DFT results

1. cadmium monoxide(11-20) surface (space group P63/mmc), 9.6 Å thick: MACE-MPA-0 (machine-learned potential) surface energy σ 0.7 J m⁻²; vs experiment: CdO (Fm-3m): mean surface energy 0.5 J/m² (rough surface enthalpy from heat of dissolution of powder, heat of solution calorimetry)